Calculated properties

| compound | symmetry | case | theory | largest lasting moment of a d shell in the paramagnet [μB] | largest instantaneous moment of a d shell [μB] |
|---|---|---|---|---|---|
| Ba$_{3}$Fe$_{2}$SnO$_{9}$ | P4/mmm | zinc-for-iron substitution, 1 out of 4 | PBEsol+DMFT | 3.492 | 3.683 |